Calculated properties

CSi [#216], Si_i at the Si-core Lomer edge dislocation, Burgers vector 1/2⟨110⟩, line along ⟨110⟩, glide plane (001), core structure: 5/7 ring, one defect per 12.3 Å of line by HSE06 on r2SCAN geometries (remark: the same calculation in r2SCAN missed its lab check in Si; an electronic state is unsure; the crystal between the cell's cores is strongly sheared) -> segregation energy from the bulk (charge state +3) to the dislocation core (charge state +1), Fermi level at mid-gap, sign chosen so that positive means attraction 5.95 eV, defect–dislocation binding energy for q = +2, positive for attraction 6.22 eV, defect–dislocation binding energy for q = 0, positive for attraction 7.88 eV
Si [#227], gallium interstitial at the 90° Shockley partial, Burgers vector 1/6⟨112⟩, line along ⟨110⟩, glide plane (111), core structure: glide set, with the single-period reconstruction, one defect per 15.4 Å of line by HSE06 on r2SCAN geometries (remark: the same calculation in r2SCAN missed its lab check; the clean core has a lower form, which was corrected for) -> segregation energy from the bulk (charge state +1) to the dislocation core (charge state 0), Fermi level at mid-gap, sign chosen so that positive means attraction 0.97 eV, defect–dislocation binding energy for q = +1, positive for attraction 0.92 eV